Hf2ZrTiSi4 [Pm], -4.5% uniaxial strain along [100] by r2SCAN -> density of states within about 0.2 eV of the Fermi level 0.227 states/eV per atom, energy relative to the unstrained cell 32.04 meV/atom, uniaxial stress, positive in tension -13.71 GPa
Si5CSn4 [R3m] by PBEsol -> density of states within about 0.2 eV of the Fermi level 0.098 states/eV per atom
AlAuAg2Sc4 [R-3m] by PBEsol -> density of states within about 0.2 eV of the Fermi level 0.835 states/eV per atom, shear modulus (Hill average) 35.55 GPa, Young's modulus (Hill average) 94.86 GPa, elastic constant C11 156.6 GPa, elastic constant C12 73.66 GPa, elastic constant C13 55.64 GPa
Al2PtPdSc4 [Pmm2], lattice fixed to that of Y4PdPtAl2 by PBEsol -> density of states within about 0.2 eV of the Fermi level 1.095 states/eV per atom
Zr2HfSe3Te2S [Cm] by rev-vdW-DF2 -> density of states within about 0.2 eV of the Fermi level 0.182 states/eV per atom
FeCoNi2 [Pmmm] by PBEsol -> density of states within about 0.2 eV of the Fermi level 0.865 states/eV per atom, mean Fermi velocity 2.924 10⁵ m/s, spin polarisation near the Fermi level -63.99 %, largest spin moment on one atom 2.603 μB
Pt4ZrHfTi2La2 [C222] by r2SCAN -> density of states within about 0.2 eV of the Fermi level 0.768 states/eV per atom, shear modulus (Hill average) 38.73 GPa, Young's modulus (Hill average) 105.2 GPa, Poisson's ratio (Hill average) 0.358, longitudinal speed of sound in a polycrystal 4.045 km/s, transverse speed of sound in a polycrystal 1.902 km/s
CoMo5Ti2 [Pmmm] by r2SCAN -> density of states within about 0.2 eV of the Fermi level 0.698 states/eV per atom, spin polarisation near the Fermi level 16.50 %, largest spin moment on one atom 1.534 μB
Al2CrMo3C2 [P3m1], +2.25% shear deformation between [1-100] and [11-20] by PBEsol -> density of states within about 0.2 eV of the Fermi level 0.654 states/eV per atom, energy relative to the unstrained cell 2.683 meV/atom, shear stress 2.957 GPa
ScC2 [C2/m] by SCAN+rVV10 -> density of states within about 0.2 eV of the Fermi level 0.092 states/eV per atom
Al5Co4Mo [P4/mmm], +2.4% biaxial strain in (001), no Poisson relaxation by r2SCAN -> density of states within about 0.2 eV of the Fermi level 0.619 states/eV per atom, energy relative to the unstrained cell 18.46 meV/atom, mean in-plane stress, positive in tension 9.726 GPa
CuGePSe [R3m], biaxial ε∥ = +0.75%, (10-10) plane by HSE06 -> density of states within about 0.2 eV of the Fermi level 0.034 states/eV per atom
RhNb [P4/mmm] by WC -> density of states within about 0.2 eV of the Fermi level 0.810 states/eV per atom, mean Fermi velocity 6.193 10⁵ m/s
NiCuTi4 [P4/mmm], pressurized to 4 GPa by mBEEF -> density of states within about 0.2 eV of the Fermi level 0.615 states/eV per atom
CuCo4Zr [F-43m], spin arrangement: tetrahedral by r2SCAN -> density of states within about 0.2 eV of the Fermi level 1.142 states/eV per atom, largest spin moment on one atom 1.043 μB
L12 Ru3Nb [Pm-3m] by MGGAC -> density of states within about 0.2 eV of the Fermi level 1.068 states/eV per atom, mean Fermi velocity 5.111 10⁵ m/s
Ba2C2I [C2/c] by PBEsol -> density of states within about 0.2 eV of the Fermi level 0.426 states/eV per atom
Pt3Sc2Ca [P4/mmm], +3% uniaxial deformation along [001], cell otherwise fixed by PBEsol -> density of states within about 0.2 eV of the Fermi level 0.539 states/eV per atom, energy relative to the unstrained cell 7.502 meV/atom, uniaxial stress, positive in tension 4.540 GPa
NiCuRh8 [P4/mmm], pressurized to 4 GPa by PBEsol -> density of states within about 0.2 eV of the Fermi level 1.336 states/eV per atom
Sc4LiAg3 [P4/mmm] by HSE06 -> density of states within about 0.2 eV of the Fermi level 0.656 states/eV per atom
Ga2AuRhLa [P4/nmm] by HSE06 -> density of states within about 0.2 eV of the Fermi level 0.558 states/eV per atom
CuAgRh6 [C2/m] by r2SCAN -> density of states within about 0.2 eV of the Fermi level 1.160 states/eV per atom
In2B2P3Sb [R3m] by v2-sregTM -> density of states within about 0.2 eV of the Fermi level 0.029 states/eV per atom
W2Ta5 [C2/m] by SG4 -> density of states within about 0.2 eV of the Fermi level 0.925 states/eV per atom
W2TaC [Cmmm] by sX-LDA -> density of states within about 0.2 eV of the Fermi level 0.543 states/eV per atom, mean Fermi velocity 4.182 10⁵ m/s
InCoRe [I4mm] by PBEsol+SOC -> density of states within about 0.2 eV of the Fermi level 0.955 states/eV per atom, largest spin moment on one atom 0.311 μB, largest orbital moment on one atom, in size 0.022 μB
NiW3Ti2 [C2], pressurized to 8 GPa by PBEsol -> density of states within about 0.2 eV of the Fermi level 0.962 states/eV per atom
Y4PSe2S [P2/m] by r2SCAN -> density of states within about 0.2 eV of the Fermi level 0.358 states/eV per atom
OsRuLaSi2 [I-4m2] by AM05 -> density of states within about 0.2 eV of the Fermi level 0.450 states/eV per atom
HgGaSe2 [I4/mcm], at 6 GPa by SCAN -> density of states within about 0.2 eV of the Fermi level 0.404 states/eV per atom
CuTa9 [Cmmm], pressurized to 3 GPa by PBEsol -> density of states within about 0.2 eV of the Fermi level 1.170 states/eV per atom
CoCa8 [Fm-3m], -1.5% [110] uniaxial strain by LDA (remark: doubtful) -> density of states within about 0.2 eV of the Fermi level 0.807 states/eV per atom